DFT results

PET-OMAD-S (machine-learned potential) run on Hf4InTe8 (hafnium indium telluride) (R-3m), neutral Te self-interstitial (Te_i), relative to the pure elements, supercell of 52 atoms finished: defect formation energy = 1.1 eV
OFR2 run on Sc2As (scandium arsenide) (P4/nmm) (remark: doubtful: it includes the strain energy of another functional's geometry) finished: formation energy per atom = -1.0 eV per atom
GGA-PBEsol run on intermetallic Y3NiSn5 (10-10) surface (P-62m), thickness t = 6.6 Å finished: WF = 3.2 eV
r²SCAN run on geikielite (MgTiO3), Cr substituting for Ti (Cr_Ti), 1 of 8 replaced finished: theoretical E_gap (HOMO-LUMO) = 0.797 eV
rSCAN run on ADP (H6PNO4) (I-42d), Si substituting for P (Si_P), 1 of 4 replaced (remark: doubtful: the cell's symmetry or starting geometry may have kept it from a lower structure) finished: theoretical widest DOS gap near the Fermi level E_F = 5.766 eV, theoretical E_gap (HOMO-LUMO) = 0.000 eV [expt.: undoped H6PNO4 (I-42d): optical gap 6.8 eV (approximate one-photon absorption edge)]
r²SCAN run on L12 ScGa3 (Pm-3m), Zn substituting for Ga (Zn_Ga), 1 of 24 replaced finished: ΔE_sub = 0.0 eV
r²SCAN run on Ca4La2As3O2 (I4/mmm), (101) surface, 4.4 Å film finished: mean nearest-neighbour (NN) spacing = 2.476 Å, distance between the top and bottom atomic planes of the slab = 3.755 Å, shortest interatomic contact = 2.274 Å
HSE run on Na2TlSbI6 (R3), neutral missing Na atom (v_Na) (site 1 of 2), supercell of 30 atoms (remark: doubtful) finished: total spin magnetic moment of the cell = 0.500 μB, highest spin magnetic moment among all atomic sites = 0.103 μB